DFT results

compound; space group; case; method; remark; result; expt.
KLaHf₂O₆; I4̄2m, no. 121; -; HSE06@PBE; doubtful; calculated lowest direct bandgap 6.012 eV; -
HfSi₂ (hafnium disilicide); Fddd, no. 70; (100) facet, t_film = 3.8 Å; GGA-PBE; -; workfunction 3.69 eV; HfSi2 (Cmcm): work function 4.51 eV (298 K)
MoP (molybdenum phosphide); P6̄m2, no. 187; (112̄0) facet, t_film = 4.9 Å; optB86b-vdW; doubtful: it includes the strain energy of another functional's geometry; surface energy γ 2.54 J m-2; -
ScSbSe2Te; R3m; -; MACE-MPA-0+D3(BJ) (machine-learned potential); -; "GH 22.79 GPa; modulus of elasticity (Hill average) 57.38 GPa; elastic constant C11 72.31 GPa; elastic constant C12 21.65 GPa; elastic constant C13 27.33 GPa; elastic constant C33 60.22 GPa"; -